First-principles data

Within hybrid DFT (HSE06), Ge on Si's site next to interstitial H in diamond cubic Si (Fd-3m) (net spin 0 μB at charge +1 and 1 μB at charge 0) (remark: one charge is never the lowest (negative U); such values missed their lab check) is found to have a luminescence band width at 0 K for capture of an electron by the defect with charge +1 of 0.07 eV and a luminescence band width at 0 K for capture of a hole by the defect with charge 0 of 0.08 eV.
Within LC-ωPBE-D3(BJ)/SMD//B3LYP-D4, the aqueous cleavage of the Si-O bond of Si(OSi(OH)3)2(OH)-OSi(OH)3 (a cluster model of SiO2) by HF2⁻ (3 additional explicit water molecules, 1 M etchant, associative mechanism) (remark: this method missed its lab check) is found to have a free energy of activation ΔG_act (25 °C, max. rise from reactants or any prior minimum) of 52.5 kJ/mol and a log10 of the per-bond transition state theory rate in s⁻¹ at 25 °C in 1 M etchant of 3.6.
PhSH adsorbed on Co(0001), with a full layer of H in fcc hollows (1.19 intact molecules per nm²) was studied in vdW-DF2 (remark: not checked against measurements), where its Ead (negative values indicate attraction to the surface) equals -0.56 eV.
The reaction C2H5* → H* + C2H4(g) (β-hydride elimination; the group's β H atom goes to a surface P atom that is bonded to its site) at two bonded surface atoms (In-C2H5 and bare P) on otherwise uncovered (110) surface of InP (1.47 nm² surface cell) was studied in RPBE//r²SCAN+rVV10 (remark: not checked against measurements; the reference surface relaxed to a lower form), where its overall reaction energy, products separated equals 0.24 eV, its energy of reaction to the adsorbed products (desorption not included) equals 0.51 eV and its desorption energy E_des (gaseous product) equals -0.27 eV.
Ge-doped t-ZrO2 (P42/nmc) with 6.25% cation substitution and 1.56% of O sites vacant, the vacancies left uncompensated (cell and ions relaxed to zero stress, single Zr30Ge2O63 SQS cell) was studied in r²SCAN+rVV10 (remark: not checked against measurements), where its Hill average of the bulk modulus, KH equals 184 GPa and its polycrystalline shear modulus in the Hill approximation equals 53 GPa.
Within r²SCAN-D4//ωB97X-D3(BJ), the gas-phase dissociative electron attachment e⁻ + Si(OMe)3(OtBu) → Si(OMe)2(OtBu)⁻ + OCH3 (remark: not checked against measurements) is found to have a reaction threshold energy from thermochemistry at 0 K of 3.77 eV.
Within PBEsol ΔSCF on r²SCAN geometries, a complex of a F substitutional on O and a P substitutional on Si in alpha-quartz SiO2 (charge -2, atom: P with 2 O at 1.67 Å and 1 Si at 2.44 Å, part of the defect) (remark: such values missed their lab check, which had only other elements) is found to have a P 2p core-level binding energy shift relative to substitutional P on the Si site in charge state +1 of -6.93 eV.
gaseous Hf(NMe2)4(AsH3) was studied in PBE0-D3(BJ), where its molecular dipole moment equals 0.16 D, its energy of the highest-lying occupied molecular orbital equals -5.81 eV, its computed frontier orbital energy gap equals 5.42 eV, its E_ZPVE equals 913.6 kJ/mol, its S°(298 K) equals 720 J/(mol K) and its harmonic wavenumber of the most intense infrared absorption equals 989 cm^-1.
Within HSE06 on r²SCAN+rVV10 geometries, a free-standing (110) slab of tetragonal (P42/nmc) HfO2 with 6 cation layers (Miller indices refer to a 3.6 × 3.6 × 5.2 Å cell, 1 O per 26 Å² cell on each surface replaced by 2 F each) (remark: not checked against measurements) is found to have a ΔE_bulk of the parent phase relative to the m-phase (P21/c) of 154.7 meV per cation.
The etch step (*N)2(*NH)HfF + HF(g) → (*N)2HfF2···*NH2 (HF adding across the Hf-N back bond (to *NH); Hf in place of the reacting Si atom; the site also has a dative bond to *NH) on β-Si3N4(0001) surface with 6.0 NH2 groups and 6.0 NH groups per nm² (1.50 nm² surface cell) was studied in r²SCAN+rVV10, where its Hf-F distance at the transition state (a bond that the reaction forms) equals 2.78 Å, its N-H distance at the transition state (a bond that the reaction forms) equals 1.99 Å and its fluorine–hydrogen separation in the transition state for the bond that breaks equals 0.94 Å.
Ru(PF2)2 adsorbed on the Ru (0001) facet was studied in RPBE//rev-vdW-DF2 (remark: the same calculation in rev-vdW-DF2 missed its lab check), where its E_f (vs. Ru(s), HF(g), PH3(g), H2(g)) equals -2.91 eV.
Within DFT (r2SCAN), a N substitutional on O in monoclinic ZrO2 (P2_1/c) (charge -1, at a 4-fold site of O, C1 symmetry, atom: the defect's N, with 4 Zr and 1 O as neighbours) is found to have an Einstein wavenumber ν̃_E in the stiffest direction with the remaining atoms held fixed of 640 cm^-1, a middle principal Einstein frequency of the atom with the rest of the lattice held fixed of 566 cm^-1 and a single-atom vibrational frequency in the softest direction with all other atoms frozen of 521 cm^-1.
Within transition-state theory on HSE06-D3(BJ)//r²SCAN+rVV10, the reaction [C2H3O2]* + MoCp2H2 → H* + [C2H3O2]MoH(C5H5)2* (MoCp2H2 = bis(cyclopentadienyl)dihydridomolybdenum) at a full inhibitor layer of acetic acid (bound by AcOH + OH* → C2H3O2* + H2O; 5.4 per nm²), less one molecule per cell, on amorphous Al2O3 with 7.2 OH per 100 Å² of surface (1.11 nm² supercell, gas pressure 10 Pa) (remark: not checked against measurements; from a constrained structure, not a true saddle; one patch of a glass that a learned potential made; the reference layer relaxed to a lower form; the slab has a lower form; with estimated vibrations) is found to have an Arrhenius activation energy of the reaction from the adsorbed state at 250 °C of 2.08 eV, a log10 of the rate constant from the adsorbed state in s⁻¹ at 250 °C of -7.7, a log10 of the reverse rate constant in s⁻¹ at 250 °C of 11.7 and a log10 of the forward rate per site in s⁻¹ at 250 °C, ignoring the reverse reaction of -13.4.
Within hybrid DFT (HSE06), Ga on Hf's site near the interface of amorphous HfO2 on amorphous InGaZn4O7 (6.1 Å into the amorphous HfO2 from interface 1, at a site bonded to 7 O) (remark: one site in one model) is found to have a net magnetic moment (spin only) in charge state 0 of 1 μ_B, a closest-neighbor bond length of the Ga atom, to O, charge state 0 of 1.87 Å, an intrinsic atomic orbital charge, Ga atom, q = 0 of 1.04 e and a maximum on-site spin moment from Hirshfeld partitioning, on O, charge state 0 of 0.81 μ_B.
gaseous NbF5 (name: niobium pentafluoride) was studied in ωB97M-V without VV10//ωB97X-D3(BJ), where its dipole moment μ equals 0.01 D.
Within PBEsol ΔSCF on r²SCAN geometries, a S vacancy defect in molybdenite (MoS2) (P6_3/mmc) (2H polytype, at the measured lattice, charge 0, atom: S with 3 Mo at 2.36 Å, 3.2 Å from the defect) (remark: such values missed their lab check, which had only other elements) is found to have a S 2p core-level shift relative to the perfect crystal of -0.06 eV.
An O atom (bonded to 1 In, 1 Ga and 2 Zn; 3.22 Å from the defect) at an O vacancy (charge 0; the missing O was bonded to 1 In and 2 Zn; nearest metals Zn at 1.7 Å, Zn at 1.7 Å, In at 2.5 Å, Ga at 3.6 Å and Zn at 3.6 Å) in a-InGaZnO4 (cooling rate 270 K/ps) was studied in HSE06 on r²SCAN geometries (remark: such values missed their lab check; a learned potential made the glass), where its C_Q(¹⁷O) equals -3.68 MHz.
the reaction Ir(C2H4)2(Cp)* → Ir(C2H4)2* + (Cp)* on Ir(211) was studied in harmonic transition-state theory on rev-vdW-DF2 (remark: this method missed its lab check on barriers; it probably has a faster way to split; DFT didn't follow the whole path), where its lg(k_fwd/s⁻¹) at 200 °C equals 8.1, its lg(k_fwd/s⁻¹) at 300 °C equals 9.0, its lg(k_fwd/s⁻¹) at 400 °C equals 9.7, its lg(k_rev/s⁻¹) at 300 °C, site-normalised, unit coverages equals -10.5 and its common logarithm of the reaction probability per molecule striking the surface from the gas at 300 °C equals 0.0.
the gas-phase dissociation Mo(NtBu)2Cl → Mo(NtBu)Cl + NtBu was studied in B2GP-PLYP-D3(BJ)//ωB97X-D3(BJ) (remark: not checked against measurements; spin-contaminated), where its bond strength (BDE, 0 K) equals 4.87 eV.
Within PBE0-D3(BJ)/SMD//B3LYP-D4, the aqueous reaction Si(NH2)2(OH)-NHSiH3 + OH⁻ (Si–N scission, SiN_x cluster model) (no further explicit waters, etchant at 1 mol/L, associative path) (remark: this method missed its lab check; the change with temperature is unreliable; with so few waters the separated reactants lie too high, so the etchant seems too reactive; ωB97M-V's Si-N barriers are far below those from measured etch rates) is found to have a log10 of the per-bond transition state theory rate in s⁻¹ at 80 °C in 1 M etchant of 1.8.
Within vdW-DF2, HF adsorbed on bare WC(0001), ending in W (coverage 1.14 per nm², intact) (remark: the same calculation in r2SCAN+rVV10 missed its lab check) is found to have an Ead (negative values indicate attraction to the surface) of -0.25 eV.
Within LAK, In (I4/mmm) (remark: not checked against measurements) is found to have a resistivity–mean free path product for transport along a, constant-λ approximation of 7.55 ×10⁻¹⁶ Ω m², a (ρ₀λ)_c, constant mean free path of 6.87 ×10⁻¹⁶ Ω m² and a (ρ₀λ)_avg, average over transport directions, constant mean free path of 7.31 ×10⁻¹⁶ Ω m².
gaseous P(O)H⁺ (doublet, cation of: hydridooxophosphorus) was studied in ωB97X-D3(BJ), where its harmonic frequency ω_1 (of 3 modes, lowest first) equals 529 cm^-1, its harmonic frequency ω_2 (of 3 modes, lowest first) equals 1284 cm^-1 and its harmonic frequency ω_3 (of 3 modes, lowest first) equals 2004 cm^-1.
Co_3 supported on non-terminated Ge(100) with a p(2×2) buckled-dimer structure (lowest-energy isomer located, incl. any surface reaction) was studied in r²SCAN+rVV10 (remark: this method missed its lab check; may include a change of the surface itself; an atom lies within the surface; it reacts with the surface, and a lower structure may well be missing), where its average binding energy per atom of the supported cluster, free-atom reference (positive = bound) equals 3.96 eV.
Within r²SCAN + SOC + Boltzmann transport with a constant mean free path, hexagonal SnCdCa (P-62m) (after r2SCAN structural relaxation) (remark: the same calculation in r2SCAN missed its lab check; the mean Hall coefficient's sign depends on the scattering that is assumed) is found to have an ordinary low-field Hall coefficient RH for B ∥ a at 295 K (negative for electrons) of -81.7 ×10⁻¹⁰ m³/C, a low-field ordinary RH (295 K, H ∥ c) of -57.7 ×10⁻¹⁰ m³/C and an ordinary Hall coefficient R0 in the weak-field limit at 295 K, averaged over directions (negative for electron-like carriers) of -73.7 ×10⁻¹⁰ m³/C.
monoclinic NiSc3Si3 (C2/m) (r2SCAN-relaxed structure, b < a < c) was studied in PBEsol + Boltzmann transport with a constant mean free path (remark: the same calculation in r2SCAN missed its lab check), where its apparent carrier density 1/(e·abs(⟨RH⟩)) at 295 K equals 1.70 ×10²² cm⁻³ and its Hall mobility at 295 K normalized to a 1 nm mean free path equals 1.52 cm²/Vs.
Within DFT (r2SCAN), interstitial H at the (101) twin boundary in C54 TiSi2 (one solute atom per 0.80 nm², with a the shortest axis and c the longest) (remark: not checked against measurements) is found to have an energy of the solute at its most stable segregation site minus that at an interstitial site in bulk TiSi2 of 0.10 eV.
The etch step (*Ge)2Ge(OH)2 + H2O(g) → (*Ge)Ge(OH)3 + *GeH (H2O breaking the Ge-Ge back bond; once the site has reacted with 1 H2O) on Si0.5Ge0.5(100)(2×1) with one H per dimer atom (1.22 nm² surface cell) was studied in transition-state theory on ωB97M-V//r²SCAN+rVV10 with a CCSD(T) cluster correction (remark: r2SCAN+rVV10 missed its lab check on barriers; one random arrangement of the alloy), where its log10 of the reaction rate per free site (s⁻¹) from the gas at 1 Torr and 25 °C equals -18.6, its log10 of the reaction rate per free site (s⁻¹) from the gas at 1 Torr and 250 °C equals -9.5, its log10 of the reaction rate per free site (s⁻¹) from the gas at 1 Torr and 600 °C equals -4.6, its log10 of the rate constant (s⁻¹) from the adsorbed state at 25 °C equals -14.6, its log10 of the rate constant (s⁻¹) from the adsorbed state at 250 °C equals -2.8 and its log10 of the rate constant (s⁻¹) from the adsorbed state at 600 °C equals 3.5.
GaN (wurtzite), Gd content 8.33% of cation sites (fully relaxed, one Ga44Gd4N48 SQS, uniform switching through the layered hexagonal (P6_3/mmc) structure) was studied in DFT (LDA), where its spontaneous polarisation along c, taken as half the switched charge equals 129.5 μC/cm².
The He interstitial in rock-salt TiC (in the most stable geometry along its diffusion pathway) was studied in DFT (r2SCAN) (remark: not checked against measurements), where its relaxation volume ΔV_rel equals 6.1 Å^3.
Within optB88-vdW//rev-vdW-DF2, adsorbed Ir(CH2CCH2) on the Si-terminated (011) facet of IrSi (axes chosen so that b < a < c) (remark: the same calculation in rev-vdW-DF2 missed its lab check) is found to have a formation energy E_f with respect to solid iridium and gaseous CH4 and H2 of 3.44 eV.
Within transition-state theory on PBE0-D3(BJ) with Lindemann falloff, the gas-phase reaction SiH3OCH(CH2N(CH3)2)(CH3) → Hdmap + SiH2 (Hdmap: 1-dimethylamino-2-propanol) (remark: the same calculation in ωB97M-V missed its lab check on main-group rates; the saddle lies below the separated products) is found to have a log10 of the rate constant in s⁻¹ at 300 °C in 100 Pa of N2 of -10.5.